Calculated properties

DD-PBE0 predicts that a Pb-on-Si substitution in ZnAg₂SiO₄ [#7] (sublattice concentration 1/4) has a calculated energy separation between the highest filled and lowest empty states of 1.857 eV. HSE06 predicts that an O-on-F substitution in LaSF [#187] (sublattice concentration 1/18) (remark: doubtful: the run may have ended in a false, metastable or unconverged electronic or spin state) has a calculated energy separation between the highest filled and lowest empty states of 0.000 eV. SCAN predicts that a neutral Se vacancy in ordered PbS₀.₅Se₀.₅ [#123] (32-atom host supercell) has a calculated energy separation between the highest filled and lowest empty states of 0.000 eV. GGA-PBEsol gives Ag₃LaSb₂ [#164] a calculated energy separation between the highest filled and lowest empty states of 0.000 eV.